DFT results

1. tetragonal Hf2NbZn in P4/mmm, #123: HISS (remark: doubtful: it relaxed to a cell whose proportions differ from the given one's by over 8%) calculated band gap 0.00 eV
2. HgZn4STe4 in I-4: HSE lowest optical phonon at the zone centre (negative if imaginary) 46.28 cm⁻¹
3. tetragonal HfRuSc4 in P4/mmm, #123: PET-MAD-S 1.6 (machine-learned potential) elastic constant C44 42.76 GPa, Poisson's ratio (Hill average) 0.259, longitudinal speed of sound in a polycrystal 4.377 km/s, transverse speed of sound in a polycrystal 2.495 km/s, elastic Debye temperature 295.6 K
4. tetragonal LaMg2Zn4 in I4/mmm, #139: r²SCAN lattice constant a 6.967 Å, lattice constant c 5.580 Å, density 5.505 g/cm³, mean distance to the nearest neighbour 2.726 Å